Q: What does r2SCAN give for Fe1 P1 Zr1 (P4/nmm, no. 129) (remark: metallic, and in good metals electrons carry most of the heat)?
A: The bulk over shear modulus is 1.71, the longitudinal sound speed is 6.67 km/s, the transverse sound speed is 3.82 km/s, the mean sound speed is 4.24 km/s, the Debye temperature is 515 K and the minimum lattice thermal conductivity is 1.3 W/(m K).

Q: What does r2SCAN+rVV10 give for Mn1 Rb2 S8 Zr3 (R3m, no. 160)?
A: The formation energy is -1.68 eV per atom.

Task: estimate the r2SCAN result for Ti2Te (I4/mmm).
Answer: mean Bader basin volume (Ti) 14.0 Å³ and mean Bader basin volume (Te) 26.7 Å³

Q: What does r2SCAN give for Br1 Mo1 Nd1 O4 (P-1, no. 2)?
A: The elastic constant (C11) is 113 GPa, the elastic constant (C12) is 27.8 GPa, the elastic constant (C13) is 43.5 GPa, the elastic constant (C22) is 131 GPa, the elastic constant (C23) is 21.9 GPa and the elastic constant (C33) is 108 GPa.

Q: What does r2SCAN+U shifted to the HSE06 gap give for Ca1 O12 Ti4 Y3 (P1, no. 1)?
A: The theoretical onset above band gap is 0.18 eV, the onset of direct absorption at 10 per μm is 1.90 eV, the direct absorption at 589 nm is 23 per μm and the efficiency of an ideal solar cell 0.5 μm thick by direct absorption is 24.1 %.

Q: What does r2SCAN give for As1 Ga2 Ti5 (Amm2, no. 38)?
A: The elastic constant (C44) is 75.4 GPa, the elastic constant (C55) is 82.6 GPa and the elastic constant (C66) is 82.1 GPa.

Task: estimate the r2SCAN result for BaZnOS (Pca21).
Answer: hole mass (along c) 0.43 m_e, hole mass (along b) 2.7 m_e and hole mass (along a) 24 m_e

Task: estimate the HSE06 result for FeP3O9 (Cc).
Answer: sizes of the largest moments within atomic spheres (Fe) 4.14 μB

Task: estimate the r2SCAN result for Ge6 Hf4 Ni7 (Im-3m, no. 229).
Answer: magnetisation 0.14 T and spin polarisation at Fermi level -21 %

Task: estimate the r2SCAN+U shifted to the HSE06 gap result for LaMgFeSnO6 (Pc).
Answer: refractive index at long wavelengths 2.06, electronic permittivity 4.25, refractive index at 589 nm 2.12, birefringence at long wavelengths 0.023, birefringence at 589 nm 0.023 and Abbe number 24

Q: What does r2SCAN+rVV10 give for La6P3OS2 (C2/m)?
A: The volume is 25.0 Å³ per atom.

Task: estimate the r2SCAN result for Ni1 Ru1 Y2 Zn1 (Imm2, no. 44) (remark: metallic, and in good metals electrons carry most of the heat).
Answer: bulk over shear modulus 2.87, longitudinal sound speed 4.59 km/s, transverse sound speed 2.24 km/s, mean sound speed 2.52 km/s, Debye temperature 280 K and minimum lattice thermal conductivity 0.71 W/(m K)